Crystal	Space group	experiment	Theory	Remark	Heat of formation [eV atom⁻¹]
Hf3ReS8	P-6m2, hexagonal	-	PBE+D3(BJ)	-	-1.19
TaNbCN	P63mc, hexagonal	-	DFT (PBEsol)	-	-0.95
ZnSiO3	Cm, monoclinic	ZnSiO3 (phase not stated): formation enthalpy -1260 kJ/mol (298 K)	DFT (PBEsol)	doubtful: it includes the strain energy of another functional's geometry	-1.98
ordered Sc0.5Al0.5N	Pna21, orthorhombic	-	optB86b-vdW	doubtful: it includes the strain energy of another functional's geometry	-1.69
MgLu2O4	I4/mmm, tetragonal	-	revPBE+D3(BJ)	doubtful: it includes the strain energy of another functional's geometry	-2.99
beta-ZnP2	P21/c	ZnP2 (phase not stated): formation enthalpy -0.351 eV/atom (298 K)	DFT (r2SCAN)	-	-0.33
LaB12Si	P4/mmm, tetragonal	-	SevenNet-l3i5 (machine-learned potential)	-	-0.05
CSi3	P-4m2, tetragonal	-	PET-OMat-S (machine-learned potential)	-	0.23
HgCoAs2O7	C2/c, monoclinic	-	PBE+U	-	-1.43
LaTlSSe	R3m, rhombohedral	-	DFT (PBE)	-	-1.49
beta-Ge3N4	-	Ge3N4 (phase not stated): formation enthalpy -65.3 kJ/mol (298 K)	PET-OMAD-S (machine-learned potential)	-	-0.20
CdSb	Pbca	formation enthalpy -14.4 kJ/mol (298 K)	DFT (PBEsol)	doubtful: it includes the strain energy of another functional's geometry	0.01
AuInTe2	P3m1, trigonal	-	DFT (r2SCAN)	doubtful: it includes the strain energy of another functional's geometry	-0.25
Ni3Au3InSn	Pmm2, orthorhombic	-	AM05	doubtful: it includes the strain energy of another functional's geometry	0.27
B2AsSb	P3m1, trigonal	-	PET-OMat-S+D3(BJ) (machine-learned potential)	-	0.25
beta-Sn3N4	-	-	PBE+D3(BJ)	doubtful: it includes the strain energy of another functional's geometry	0.23